Computed values

Crystal & Symmetry & Case & Functional & Remark & ΔE_sub [eV] \\
\hline
Sc10In3Te3 & P-62m & Ga substituting for In, 1 in 6 & DFT-r2SCAN & - & -0.39 \\
BaMnFeAs2 & I-4m2, no. 119 & Mn-site Cd (CdMn), 1 out of 5 & DFT-PBEsol & doubtful & 1.60 \\
K2Cu3Ge5O14 & P-1, no. 2 & Ge-site Ga (GaGe) (site 3 of 3), 1 out of 5 & MS0 & doubtful: it includes the strain energy of another functional's geometry & 0.61 \\
In3Ga2AlN6 & R3, no. 146 & Ga-site Si (SiGa) (site 1 of 2), 1 out of 4 & r²SCAN+rVV10 & - & -0.04 \\